First-principles data

crystal & space group & system & theory & remark & result \\
\hline
Ca2BiTaO6 & Amm2 & - & MACE-MPA-0 (machine-learned potential) & - & mean atomic volume 22.1 Å³/atom \\
monoclinic C4H4O2 & #4 & - & HSE06+BSE & - & binding energy Eb of the lowest-energy direct exciton 2.821 eV; energy of the lowest optically active exciton 3.671 eV \\
wolframite-type MgWO4 & #13 & -1.5% uniaxial strain along [010], other dimensions held & GGA-PBEsol & - & electron band mass 2.37 m_e \\
hexagonal indium nitride InN & #187 & - & r²SCAN & doubtful: the cell is unstable against strain in DFT & C11 309.6 GPa; C12 105.3 GPa; C13 28.78 GPa; C33 535.6 GPa; C44 -38.28 GPa \\
monoclinic SiGe5N8 & #6 & - & G0W0+BSE & - & RI at 589 nm (incl. excitons) 2.118 \\
MgVO3 & Cmcm & - & GGA-PBEsol & - & magnetization M 0.20 μB/atom \\
cubic double perovskite Sr2WCdO6 & #225 & - & r2SCAN+D3(BJ) & - & electron band mass 2.14 m_e \\
tetragonal Mo-Sn compound MoSn4 & #121 & - & PET-OMat-S (machine-learned potential) & - & formation energy 0.14 eV atom⁻¹ \\